Computed values

Compound & Space group & System & Functional & Result & experiment \\
\hline
vanadium iron aluminum silicide VFe$_{4}$AlSi$_{2}$ & R$\bar{3}$m, no. 166 & R$\bar{3}$m atomic arrangement with 50% mixed pairs & PBEsol & volume 10.7 Å³ per atom & - \\
Zn4S2SeTe & Pm & - & r2SCAN & hole mass (harmonic mean over directions) 0.331 m_e & - \\
ordered Al$_{0.5}$Ga$_{0.5}$NbO$_{4}$ & Cm, no. 8 & +0.5% [001] uniaxial strain & PBEsol & energy relative to the unstrained cell 0.200 meV/atom; uniaxial stress, positive in tension 1.137 GPa & - \\
Na$_{6}$Si$_{2}$O$_{7}$ (sodium pyrosilicate) & P2/c, no. 13 & - & r2SCAN & energy of formation -2.39 eV per atom & Na6Si2O7 (phase not stated): formation enthalpy = -3632 kJ/mol (298 K) \\